Simulation summary

r²SCAN+rVV10 run on bare TiN(100) slab, reaction Mo(MeCp)(CO)2(NO) → O* + C8H7MoNO2* (Mo(MeCp)(CO)2(NO) = dicarbonyl(methylcyclopentadienyl)(nitrosyl)molybdenum) at a full inhibitor layer of bis(dimethylamino)dimethylsilane (bound by SiMe2(NMe2)2 → SiC4H12N* + C2H6N*; 1.1 per nm²), less one molecule per cell,, 1.78 nm² cell (remark: not checked against measurements; an unconfirmed saddle; its electronic state is in doubt) finished: transition-state energy relative to the separated reactants = -2.62 eV, activation energy Ea referenced to the adsorbed state = 0.45 eV, inhibitor-induced shift in transition-state energy (inhibited minus uninhibited surface, each at its best site) = -0.11 eV
ωB97M-V//r²SCAN+rVV10 run on a-HfO₂ with an OH site density of 6.7 sites/nm², reaction O-H* + Hf(NMe2)4 → O-Hf(NMe2)3* + HNMe2 (Hf(NMe2)4 = tetrakis(dimethylamido)hafnium) at a full inhibitor layer of ethanol (bound by EtOH + OH* → C2H5O* + H2O; 5.9 per nm²), 1.19 nm² cell (remark: not checked against measurements; a lower path may exist; from a constrained structure, not a true saddle; one patch of a glass that a learned potential made) finished: transition-state energy relative to the separated reactants = 2.90 eV, activation energy Ea referenced to the adsorbed state = 3.87 eV, inhibitor-induced shift in transition-state energy (inhibited minus uninhibited surface, each at its best site) = 5.03 eV
r²SCAN+rVV10 run on amorphous SiO2, reaction Si-O + HBr → Si-Br + H-O of one molecule with one Si-O bond, at one 1.61 Å bond picked as typical, with the attacked Si bonded to 4 O, and the leaving O to 2 Si at an angle of 158° to the bond (remark: barely checked against measurements; a learned potential made the glass; probably about 0.2 eV too low, to judge by coupled cluster on molecules) finished: transition-state energy relative to the gas-phase molecule and pristine glass = 1.60 eV, Ea (from the molecule's lowest state next to the bond) = 1.94 eV
PBE0-D3(BJ) on r²SCAN+rVV10 geometries run on glassy phosphosilicate network of composition Si₃₂P₄O₇₄ with 0.125 P atoms per Si, reaction Si-O + HF → Si-F + H-O of one molecule with one Si-O bond, mean over 3 typical bonds (remark: barely checked against measurements; the glass is a bond-switching model; probably about 0.2 eV too low, to judge by coupled cluster on molecules; at some sites a higher saddle may lie on the way) finished: transition-state energy relative to the gas-phase molecule and pristine glass = 1.33 eV, Ea (from the molecule's lowest state next to the bond) = 1.74 eV
ωB97M-V//r²SCAN+rVV10 run on β-Si3N4(0001) with 6.0 OH and 6.0 NH per nm², reaction O-[C3H9Si]* + HfCl4 → O-HfCl3* + [C3H9Si]Cl at a full inhibitor layer of (dimethylamino)trimethylsilane (bound by SiMe3(NMe2) + H* → SiC3H9* + C2H7N; 2.0 per nm²), 1.50 nm² cell (remark: not checked against measurements; the slab has a lower form) finished: transition-state energy relative to the separated reactants = 1.23 eV, activation energy Ea referenced to the adsorbed state = 1.63 eV, ΔE_rxn (separated reactants → adsorbed products) = 0.26 eV, reaction energy between isolated reactants and isolated products = 0.51 eV
optB88-vdW//r²SCAN+rVV10 run on Co (0001), bare, reaction [C2H5O]* + Ru(EtCp)2 → EtCp* + [C2H5O]Ru(EtCp) (Ru(EtCp)2 = bis(ethylcyclopentadienyl)ruthenium) at a full inhibitor layer of ethanol (bound by EtOH → C2H5O* + ½ H2; 5.4 per nm²), 1.47 nm² cell (remark: not checked against measurements; a higher saddle may lie on the way; an inhibitor lifts off the surface, over an unknown barrier; an unconfirmed saddle) finished: transition-state energy relative to the separated reactants = 2.53 eV, activation energy Ea referenced to the adsorbed state = 3.32 eV
optB88-vdW//r²SCAN+rVV10 run on bare Ru(0001), reaction HfCp(NMe2)3 → C11H22HfN3* + H* (by C-H scission; HfCp(NMe2)3 = (cyclopentadienyl)tris(dimethylamido)hafnium) at a full inhibitor layer of trichloro(propyl)silane (bound by Si(nPr)Cl3 → SiC3H7Cl* + 2 Cl*; 1.3 per nm²), less one molecule per cell,, 1.57 nm² cell (remark: not checked against measurements; the inhibitors move aside, over an unknown barrier) finished: transition-state energy relative to the separated reactants = -2.49 eV, activation energy Ea referenced to the adsorbed state = 0.47 eV, inhibitor-induced shift in transition-state energy (inhibited minus uninhibited surface, each at its best site) = -0.32 eV, ΔE_rxn (separated reactants → adsorbed products) = -3.33 eV
optB88-vdW//r²SCAN+rVV10 run on bare Mo(110), reaction Mo(PhEt)2 → C16H19Mo* + H* (by C-H scission; Mo(PhEt)2 = bis(ethylbenzene)molybdenum), 1.12 nm² cell (remark: r2SCAN+rVV10 missed its lab check on barriers; a lower path may exist; a structure isn't fully relaxed; crowded by its periodic images) finished: transition-state energy relative to the separated reactants = -2.86 eV
optB88-vdW//r²SCAN+rVV10 run on Pt (111), bare, reaction RuCp2 → Ru(C5H5)* + C5H5* (RuCp2 = bis(cyclopentadienyl)ruthenium), 1.07 nm² cell (remark: r2SCAN+rVV10 missed its lab check on barriers; a higher saddle may lie on the way; its electronic state is in doubt) finished: transition-state energy relative to the separated reactants = -1.64 eV
rev-vdW-DF2//r²SCAN+rVV10 run on W (110), bare, reaction Mo(NMe2)4 → Mo(NMe2)3* + NMe2* (Mo(NMe2)4 = tetrakis(dimethylamido)molybdenum) at a full inhibitor layer of butanethiol (bound by BuSH → C4H9* + S* + ½ H2; 2.7 per nm²), 1.48 nm² cell (remark: not checked against measurements; an unconfirmed saddle; the inhibitors move aside, over an unknown barrier) finished: transition-state energy relative to the separated reactants = 0.81 eV, activation energy Ea referenced to the adsorbed state = 1.69 eV, inhibitor-induced shift in transition-state energy (inhibited minus uninhibited surface, each at its best site) = 5.04 eV
HSE06-D3(BJ)//r²SCAN+rVV10 run on a-Ta₂O₅ with an OH site density of 4.7 sites/nm², reaction O-H* + Ru(tmm)(CO)3 → O-Ru(CO)3(tmm·H)* (Ru(tmm)(CO)3 = tricarbonyl(trimethylenemethane)ruthenium) at a full inhibitor layer of acetylacetone (enol) (bound by Hacac + OH* → C5H7O2* + H2O; 3.1 per nm²), less one molecule per cell,, 1.27 nm² cell (remark: not checked against measurements; one patch of a glass that a learned potential made; the slab has a lower form) finished: transition-state energy relative to the separated reactants = 0.31 eV, activation energy Ea referenced to the adsorbed state = 1.27 eV, inhibitor-induced shift in transition-state energy (inhibited minus uninhibited surface, each at its best site) = 0.18 eV, ΔE_rxn (separated reactants → adsorbed products) = -0.62 eV
r²SCAN+rVV10 run on Cu₂O(100) with 5.6×10¹⁴ cm⁻² bridging OH (copper native oxide model), reaction O-H* + HfCl4 → O-HfCl3* + HCl at a full inhibitor layer of butylphosphonic acid (bound by BuPO3H2 + OH* → PC4H10O3* + H2O; 5.6 per nm²), less one molecule per cell,, 1.43 nm² cell (remark: not checked against measurements; from a constrained structure, not a true saddle; the reference layer relaxed to a lower form; the true top may be higher) finished: transition-state energy relative to the separated reactants = 0.58 eV, activation energy Ea referenced to the adsorbed state = 1.08 eV, inhibitor-induced shift in transition-state energy (inhibited minus uninhibited surface, each at its best site) = 1.51 eV
r²SCAN+rVV10 run on amorphous phase of La₂Si₂O₇, reaction La-O + H2O → La-OH + H-O of one molecule with one La-O bond, at one 2.64 Å bond picked as typical, with the attacked La bonded to 8 O, and the leaving O to 1 Si and 3 La at angles of 94°, 98° and 113° to the bond (remark: barely checked against measurements; a learned potential made the glass; other bonds change too; probably about 0.2 eV too low, to judge by coupled cluster on molecules; the search is unsure in glasses with a metal; the attacked bond doesn't fully break; a higher saddle may lie on the way) finished: transition-state energy relative to the gas-phase molecule and pristine glass = 0.31 eV, Ea (from the molecule's lowest state next to the bond) = 1.27 eV
r²SCAN+rVV10 run on Cu (111), bare, reaction Hf(NMe2)4 → C8H23HfN4* + H* (by C-H scission; Hf(NMe2)4 = tetrakis(dimethylamido)hafnium) at a full inhibitor layer of 1,2,4-triazole (bound by triazole → C2H2N3* + ½ H2; 5.4 per nm²), 1.48 nm² cell (remark: not checked against measurements; the inhibitors move aside, over an unknown barrier) finished: transition-state energy relative to the separated reactants = -0.65 eV, activation energy Ea referenced to the adsorbed state = 1.30 eV, ΔE_rxn (separated reactants → adsorbed products) = -2.06 eV
rev-vdW-DF2//r²SCAN+rVV10 run on a-Al₂O₃ with an OH site density of 7.2 sites/nm², reaction O-H* + MoCl5 → O-MoCl4* + HCl at a full inhibitor layer of methanesulfonic acid (bound by MeSO3H + OH* → CH3SO3* + H2O; 3.6 per nm²), 1.11 nm² cell (remark: not checked against measurements; a surface atom is drawn up, over an unknown barrier; an unconfirmed saddle; one patch of a glass that a learned potential made; other bonds change too; the slab has a lower form) finished: transition-state energy relative to the separated reactants = 0.93 eV, activation energy Ea referenced to the adsorbed state = 1.79 eV, inhibitor-induced shift in transition-state energy (inhibited minus uninhibited surface, each at its best site) = 1.94 eV
r²SCAN on r²SCAN+rVV10 geometries run on amorphous phase of HfSiO₄, reaction Si-O + H2O → Si-OH + H-O of one molecule with one Si-O bond, lowest found in a search over such bonds (remark: barely checked against measurements; a learned potential made the glass; probably about 0.2 eV too low, to judge by coupled cluster on molecules; the search is unsure in glasses with a metal; the attacked bond doesn't fully break) finished: transition-state energy relative to the gas-phase molecule and pristine glass = -0.19 eV
r²SCAN on r²SCAN+rVV10 geometries run on hydrogenated amorphous silicon nitride (SiN:H) with 20% H (modelled as Si44N62H26), reaction Si-H + NH3 → Si-NH2 + H2 of one molecule with one Si-H bond, at one 1.48 Å bond picked for a low transition state, with the attacked Si bonded to H at 1.48, N at 1.72, N at 1.73 and N at 1.75 Å, and the leaving H to 1 Si (remark: barely checked against measurements; the glass is a bond-switching model; probably about 0.2 eV too low, to judge by coupled cluster on molecules; the highest of 2 saddles) finished: transition-state energy relative to the gas-phase molecule and pristine glass = 1.22 eV, Ea (from the molecule's lowest state next to the bond) = 0.65 eV
PBE0-D3(BJ) on r²SCAN+rVV10 geometries run on a-Si:H (10% H, H₁₂Si₁₀₈ cell), reaction Si-H + H2O → Si-OH + H2 of one molecule with one Si-H bond, at one 1.5 Å bond picked for a low transition state, with the attacked Si bonded to H at 1.50, Si at 2.30, Si at 2.32 and Si at 2.32 Å, and the leaving H to 1 Si (remark: barely checked against measurements; a learned potential made the glass; some cells of the glass have a lower form; probably about 0.2 eV too low, to judge by coupled cluster on molecules) finished: transition-state energy relative to the gas-phase molecule and pristine glass = 1.25 eV
PBE0-D3(BJ) on r²SCAN+rVV10 geometries run on H-free amorphous silicon oxycarbide with 9 at.% C (Si₄₂C₁₀O₆₄ model), reaction Si-C + HF → Si-F + H-C of one molecule with one Si-C bond, at one 1.89 Å bond picked as typical, with the attacked Si bonded to 3 O and 1 C, and the leaving C to 4 Si at angles of 107°, 114° and 117° to the bond (remark: barely checked against measurements; the glass is a bond-switching model; probably about 0.2 eV too low, to judge by coupled cluster on molecules) finished: transition-state energy relative to the gas-phase molecule and pristine glass = 2.13 eV, Ea (from the molecule's lowest state next to the bond) = 2.38 eV
PBE0-D3(BJ) on r²SCAN+rVV10 geometries run on hydrogenated amorphous silicon carbonitride (a-SiCN:H, 39 at.% H, Si₃₆N₂₂C₂₈H₅₄ cell), reaction Si-C + CH3OH → Si-OCH3 + H-C of one molecule with one Si-C bond, at one 1.89 Å bond picked for a low product, with the attacked Si bonded to 1 H, 1 N and 2 C, and the leaving C to 1 H and 3 Si at angles of 90°, 110° and 146° to the bond (remark: barely checked against measurements; the glass is a bond-switching model; probably about 0.2 eV too low, to judge by coupled cluster on molecules) finished: transition-state energy relative to the gas-phase molecule and pristine glass = 1.26 eV, Ea (from the molecule's lowest state next to the bond) = 1.83 eV
ωB97M-V//r²SCAN+rVV10 run on Si(100)-(2×1), with one H on each dimer atom, reaction Si-H* + Mo(NMe2)4 → Si-NMe2* + MoH(NMe2)3 (Mo(NMe2)4 = tetrakis(dimethylamido)molybdenum), 1.18 nm² cell (remark: r2SCAN+rVV10 missed its lab check on barriers; from a constrained structure, not a true saddle) finished: transition-state energy relative to the separated reactants = 0.57 eV
rev-vdW-DF2 on r²SCAN+rVV10 geometries run on amorphous Si₃₆O₇₅H₆ cell representing SiO₂ with one OH per six silicon atoms, reaction Si-OH + H2 → Si-H + H2O of one molecule with one Si-OH bond, at one 1.61 Å bond picked as typical, with the attacked Si bonded to 4 O, and the leaving O to 1 H and 1 Si at an angle of 127° to the bond (remark: barely checked against measurements; the glass is a bond-switching model; probably about 0.2 eV too low, to judge by coupled cluster on molecules) finished: transition-state energy relative to the gas-phase molecule and pristine glass = 2.32 eV, Ea (from the molecule's lowest state next to the bond) = 2.45 eV
rev-vdW-DF2 on r²SCAN+rVV10 geometries run on amorphous SiC:H with a hydrogen content of 42 at.% (simulation cell Si₄₀C₄₄H₆₀), reaction Si-Si + HCl → Si-Cl + H-Si of one molecule with one Si-Si bond, at one 2.39 Å bond picked as typical, with the attacked Si bonded to 2 C and 2 Si, and the leaving Si to 1 H, 2 C and 1 Si at angles of 98°, 116° and 116° to the bond (remark: barely checked against measurements; the glass is a bond-switching model; probably about 0.2 eV too low, to judge by coupled cluster on molecules) finished: transition-state energy relative to the gas-phase molecule and pristine glass = 1.24 eV, Ea (from the molecule's lowest state next to the bond) = 0.94 eV